First-principles data

barium niobium oxide Ba2Nb2O5 [Cmmm] by DFT-r2SCAN → formation energy from the elements -2.8 eV atom⁻¹
AgCuAl2S4 [Pc] by DFT-r2SCAN → formation energy from the elements -0.9 eV atom⁻¹
Ti4Cr2AlSn intermetallic [I-42d] by DFT-r2SCAN → formation energy from the elements -0.3 eV atom⁻¹
aluminum silicide Al2Si [P2_1/m], no spin by DFT-r2SCAN → formation energy from the elements 0.1 eV atom⁻¹
CuBi3 intermetallic [P-1] by r2SCAN+rVV10 → formation energy from the elements 0.0 eV atom⁻¹
cubic perovskite BaMoO3 [Pm-3m] by DFT-r2SCAN → formation energy from the elements -2.6 eV atom⁻¹; vs experiment: formation enthalpy = -1234 kJ/mol
chalcopyrite silver aluminium telluride by r2SCAN+rVV10 → formation energy from the elements -0.4 eV atom⁻¹
Y2CuHfO6 [C2/c] by DFT-r2SCAN → formation energy from the elements -3.2 eV atom⁻¹